Compound & Symmetry & Case & Functional & Remark & Result \\
\hline
ScPt6Al & P4/mmm & neutral Pt-on-Al antisite, 32-atom cell & r2SCAN+SOC & - & density of states within about 0.4 eV of the Fermi level 0.699 states/eV per atom \\
Cu2HgSiS2Se2 & Fmm2, No. 42 & - & r2SCAN meta-GGA & - & energy of formation -0.43 eV/atom \\
Sr2BiF2 & I4/mmm & (101) surface, 15.5 Å film & GGA-PBEsol & - & surface energy 0.63 J/m2 \\
CsAgCl3 & I4/mmm, No. 139 & - & HSE06 hybrid DFT & doubtful & density of states within about 0.4 eV of the Fermi level 0.184 states/eV per atom \\
ZrTiAg & P4/nmm, No. 129 & - & r2SCAN+D3(BJ)-ATM & - & calculated band gap 0.00 eV \\
Ga5Al2N5P2 & P1 & neutral Al vacancy (4-fold site), 28-atom cell & MS-PBEl & doubtful & net spin moment of the cell 0.500 μB; largest spin moment on one atom 0.174 μB \\
TiNbTa4Ni2Al16 & Fmm2, No. 42 & - & SevenNet-0 (machine-learned potential) & - & bulk modulus 131 GPa \\
titanium(IV) telluride (TiTe2) & P6_3mc, No. 186 & neutral point defect H_i, 24-atom cell & revTPSS & - & density of states within about 0.4 eV of the Fermi level 0.507 states/eV per atom \\